compound  case  theory  remark  change in ionisation energy from the bare film (from the bulk band edge, mean of both faces) [eV]
a free-standing (010) film of 2 cation layers cut from polar orthorhombic (Pca21) Hf0.5Zr0.5O2  polar axis c, Hf and Zr in alternate planes, with 2 × (O replaced by 2 F) on each face per 27 Å² cell  one-shot HSE06 on r²SCAN+rVV10 orbitals and geometries  not checked against measurements; the bare film is only metastable; it may have no barrier to the lower form; only metastable  2.68
free-standing (101) slab of polar orthorhombic (Pca21) ZrO₂ with 8 cation layers  polar c axis, 1 O adsorbed as peroxide per 37 Å² cell on each surface  HSE06 on r²SCAN+rVV10 geometries  not checked against measurements; the bare film is only metastable; it may have no barrier to the lower form; only metastable  0.53